First-principles data

According to HSE06-D3(BJ)//r2SCAN+rVV10, HfCl4 adsorbed on a full inhibitor layer of dichlorodimethylsilane (bound by SiMe2Cl2 + H* → SiC2H6Cl* + HCl; 2.6 per nm²) on amorphous Si3N4 with 4.3 NH2 and 4.3 NH per nm² (1.16 nm² cell) (remark: not checked against measurements; one patch of a glass that a learned potential made; the slab has a lower form) has a molecular adsorption energy (negative if bound) of -0.75 eV.